EAM (force field) predicts that PtCu6 in R-3m (-1% biaxial strain in the (0001) plane) has a volume per atom of 12 A^3/atom.
PBE predicts that orthorhombic ScHf₂Nb in Pmm2 (-2% biaxial strain in the (001) plane) has a volume per atom of 21 A^3/atom.
LDA predicts that rhombohedral GeSn₄ in R-3m has a volume per atom of 32 A^3/atom.
PBEsol gives TiW2 in Fmmm a volume per atom of 16 A^3/atom.
PET-MAD-S 1.6+D3(BJ) (machine-learned potential) gives NaBrF in I4/mmm a volume per atom of 19 A^3/atom.
PBE+D3(BJ) predicts that hexagonal FeTaS₄ in P-6m2 (+3% biaxial strain in the (0001) plane) has a volume per atom of 18 A^3/atom.
WC gives tetragonal Zn₂TaNb₃Ge₄Sb₂ in I4mm a volume per atom of 18 A^3/atom.
PBEsol gives tetragonal Ca₂HfZrO₆ in P4/mmm (at 10 GPa) a volume per atom of 13 A^3/atom.
LDA gives rhombohedral Cd₂AsBr in R3m a volume per atom of 29 A^3/atom.
PBE predicts that rhombohedral Hg₂Zn₂SeTe₃ in R3m has a volume per atom of 32 A^3/atom.
PBE predicts that rhombohedral In₂PSb in R3m has a volume per atom of 31 A^3/atom.
LDA gives B2 CoTi (remark: doubtful) a volume per atom of 12 A^3/atom.